With r2SCAN, we obtain for Rh2IrTe6 in C2/m an incompressibility of 89 GPa.
Calculations on La$_{4}$PtAgAu$_{2}$ in R$\bar{3}$m with r2SCAN yield an atomic volume of 26 Å3/atom.
Calculations on Y$_{2}$FeSi$_{4}$ in Amm2 with r2SCAN yield an incompressibility of 84 GPa.
With r2SCAN, we obtain for CaIr2Al9 in I41/amd an interband imaginary permittivity ε″ at 0.5 eV of 66, an interband imaginary permittivity ε″ at 0.75 eV of 46, an interband imaginary permittivity ε″ at 1 eV of 32, an interband imaginary permittivity ε″ at 1.25 eV of 30, an interband imaginary permittivity ε″ at 1.5 eV of 32 and an interband imaginary permittivity ε″ at 2 eV of 27.
With r2SCAN, we obtain for V3Au in Cmmm a plasma frequency of 2.67 eV, an rms electron group velocity at E$_{F}$ of 2.54 ×10⁵ m/s, a ρ·λ of 19.8 ×10⁻¹⁶ Ω m², a ħω_p,min of 2.52 eV, a largest principal value of ω$_{p}$ of 2.84 eV and a product of resistivity and electron mean free path along the most favourable axis of 17.6 ×10⁻¹⁶ Ω m².
With r2SCAN+rVV10 shifted to the HSE06 gap, we obtain for K2Ag2SnSe4 in P2/c a calculated E$_{onset}$ − E$_{g}$ of 0.05 eV, an absorption threshold for vertical transitions at α = 10 μm⁻¹ of 2.65 eV, an α$_{dir}$(589 nm) of 3.9 per μm and an ideal PCE at 0.5 μm absorber thickness (direct transitions only) of 25.1 %.
With r2SCAN, we obtain for K$_{2}$Be$_{2}$F$_{7}$ in C2/m a modulus of the beryllium nuclear quadrupole coupling e²Qq/h of 0.447 MHz and a highest ν$_{NQR}$(Be) of 0.232 MHz.
Calculations on CaGeAs in P4/nmm with r2SCAN yield an average partial charge on calcium by Bader partitioning of 1.43 e, an average partial charge on germanium by Bader partitioning of -0.06 e and an average partial charge on arsenic by Bader partitioning of -1.38 e.
Calculations on Cs$_{8}$Au$_{3}$Br$_{4}$F in R$\bar{3}$m with r2SCAN+rVV10 yield an E$_{form}$ of -1.4 eV per atom.
With r2SCAN+rVV10, we obtain for Cs$_{2}$Au$_{2}$VTe$_{4}$ in C222 a ⟨V$_{Bader}$⟩(Cs) of 37.6 Å^3, a ⟨V$_{Bader}$⟩(Au) of 28.0 Å^3, a ⟨V$_{Bader}$⟩(V) of 12.7 Å^3 and a ⟨V$_{Bader}$⟩(Te) of 40.5 Å^3.
With r2SCAN+U+rVV10, we obtain for Fe2O(SO4)2·7H2O in P-1 a Curie–Weiss temperature of -482 K.
With r2SCAN, we obtain for Mg$_{4}$NiRh in P4/mmm an unscreened Drude plasma energy of 5.07 eV, a smallest principal value of unscreened ħω_p of 4.90 eV, an energy of the lowest plasmon mode of 13.24 eV, a localised surface plasmon Q factor (−ε$_{1}$/ε$_{2}$) for 633 nm light of 0.39, a solar energy absorption of an opaque layer of 38 % and a T$_{lum}$ (film thickness 10 nm) of 31 %.
Calculations on CdH$_{2}$Cl$_{2}$ in C2/m with r2SCAN+rVV10 yield a V$_{zz}$ at the Cd nucleus of 1.78 ×10²¹ V/m², an EFG asymmetry parameter η at the Cd site of 0.05, a V$_{zz}$ at the H nucleus of 3.26 ×10²¹ V/m², an EFG asymmetry parameter η at the H site of 0.00, a modulus of the hydrogen nuclear quadrupole coupling e²Qq/h of 0.225 MHz and a highest ν$_{NQR}$(H) of 0.169 MHz.
Calculations on Mg6RhPt2 in P-3m1 with r2SCAN yield a shear elastic modulus of 29.0 GPa, an elastic modulus (E) of 78.2 GPa, a Poisson's ratio of 0.35, a ρ of 7.03 g/cm³, a bulk modulus −V(∂P/∂V) of 86.1 GPa and a universal anisotropy index (5G_V/G$_{R}$ + K$_{V}$/K$_{R}$ − 6) of 6.0.
Calculations on Zr$_{4}$CuGa in P4/mcc with r2SCAN yield a number of 4d electrons per zirconium atom in filled states of 3.1, an E$_{F}$-referenced center of mass of the occupied Zr 4d partial DOS of -1.25 eV, a number of 3d electrons per copper atom in filled states of 9.6, an E$_{F}$-referenced center of mass of the occupied Cu 3d partial DOS of -3.55 eV, a number of 4s electrons per gallium atom in filled states of 1.1 and an E$_{F}$-referenced center of mass of the occupied Ga 4s partial DOS of -6.47 eV.
Calculations on C$_{7}$H$_{10}$F$_{6}$O$_{4}$ in C2/c with r2SCAN+rVV10 yield a minimum hydrogen–oxygen bond distance d$_{min}$ of 0.98 Å, a minimum carbon–hydrogen bond distance d$_{min}$ of 1.09 Å, a minimum carbon–fluorine bond distance d$_{min}$ of 1.34 Å and a minimum carbon–oxygen bond distance d$_{min}$ of 1.39 Å.